bare, unpassivated (111) Cu2O, Si atom (bonded to N and 3 C) of intact adsorbed SiMe3(NMe2), surface coverage 0.81 nm⁻² / r²SCAN on r²SCAN+rVV10 geometries (remark: another termination may be more stable; the surface is metastable, as it has a lower form) / Bader charge of Si (ground state): 2.83 e / Bader charge of Si (with the core hole, counting its charge): 2.04 e / adsorbate's gain of Bader electrons with the core hole (which overstates the charge transfer): 0.16
bare β-Si3N4(0001), surface Si atom (bonded to 3 N, and to O of the adsorbate; 0.3 Å below the adsorbate-free surface's top heavy atom; one of 3 alike) beside intact adsorbed W(CO)6, coverage 0.67 per nm² / r²SCAN on r²SCAN+rVV10 geometries (remark: the surface is metastable, as it has a lower form) / Bader charge of Si (ground state): 3.11 e / Bader charge of Si (with the core hole, counting its charge): 3.10 e